Calculated properties

RbHgAs in P63/mmc; HSEsol; density 6.35 g/cm³; energy above competing phases -58 meV/atom
UPH in P-6m2, #187; r2SCAN+rVV10; density 9.47 g/cm³; cohesive energy 4.88 eV/atom; states at Fermi level 0.077 per eV per atom
Th3Pt3Bi4 in I-43d, #220; r2SCAN+rVV10; density 13.84 g/cm³; energy above competing phases -142 meV/atom; cohesive energy 5.80 eV/atom
NbI2Br2 in P-1, #2; r2SCAN+D4; density 4.97 g/cm³; energy above competing phases 26 meV/atom
CaCo3O4 in Pmn2_1, #31; r2SCAN+U; density 4.45 g/cm³; energy above competing phases 50 meV/atom
Na3Cr4O8 in R-3m, #166; PBE; density 4.22 g/cm³; energy above competing phases 68 meV/atom; cohesive energy 4.84 eV/atom
Cs3Tl2Cl5 in P-1, #2; r2SCAN+rVV10; density 5.15 g/cm³; energy above competing phases 23 meV/atom; cohesive energy 3.23 eV/atom
YHfF7 in P2_1, #4; r2SCAN; density 4.81 g/cm³; energy above competing phases 14 meV/atom; cohesive energy 6.09 eV/atom